{"formula": "Pd2Si", "sg": "P-62m", "case": "0.2 at.% excess Pd", "xc": "r2SCAN + transition-state theory with r2SCAN vibrations", "remark": "this method missed its lab check on diffusion in compounds; the vibrations may not be converged with the k-points; may not be converged with the cell's size; the crystal distorts easily, so it may depend on the cell; may be far off, as the crystal is nearly unstable; a lower path may exist", "log₁₀ of the c-axis Pd diffusivity for net mass transport (not the tracer diffusivity) in cm²/s at 100 °C": -14.4, "log₁₀ of the c-axis Pd diffusivity for net mass transport (not the tracer diffusivity) in cm²/s at 300 °C": -11.0, "log₁₀ of the c-axis Pd diffusivity for net mass transport (not the tracer diffusivity) in cm²/s at 400 °C": -10.0, "D_0 of Pd for net transport (not tracer), ∥ c [cm²/s]": 2e-05}